DFT results

Formula	Symmetry	Case	Method	Result
Co3Ni	Imm2	-	SevenNet-l3i5 (machine-learned potential)	GH 68.18 GPa; E_VRH 178.2 GPa; frequency of the highest optical mode at Γ in the computed cell 297.1 1/cm; Voigt-Reuss-Hill Poisson ratio ν_VRH 0.307; polycrystalline longitudinal elastic wave velocity vl 5.175 km s⁻¹; polycrystalline transverse sound velocity 2.733 km s⁻¹
Ag3Au3InSn	P-6m2	1 + 1 superlattice	PBEsol	ΔEf -0.09 eV per atom
In2AlGaO6	R3	2 + 2 superlattice	SevenNet-l3i5 (machine-learned potential)	ΔEf -1.94 eV per atom
CaMgCd2Cl8	P21/m	2 + 2 superlattice	SevenNet-0+D3(BJ) (machine-learned potential)	ΔEf -1.78 eV per atom